Calculated properties

Cu2ZnSiSeS3 (Cm); r2SCAN meta-GGA; lattice thermal conductivity along the a axis at 300 K from the Boltzmann transport equation with r2SCAN 7.34 W/(m K); lattice thermal conductivity along the b axis at 300 K (BTE, r2SCAN) 6.53 W/(m K); κ$_{L}$ along c at 300 K (r2SCAN-BTE) 6.67 W/(m K); MFP below which phonons contribute 50% of κ$_{lat}$ at 300 K (r²SCAN, BTE) 159.3 nm; isotopically pure average lattice thermal conductivity at 300 K (r2SCAN, BTE) 6.90 W/(m K); τ$_{4ph}$⁻¹/τ$_{tot}$⁻¹ for heat-carrying modes (r2SCAN-BTE, T = 300 K) 12.4 %
orthorhombic CdSeO$_{4}$ (cadmium selenate) (Pmn2$_{1}$); r2SCAN+rVV10; formation energy per atom -1.03 eV per atom; vs expt.: CdSeO4 (phase not stated): formation enthalpy = -634.12 kJ/mol, or -1.0954 eV/atom (298.15 K, solution calorimetry)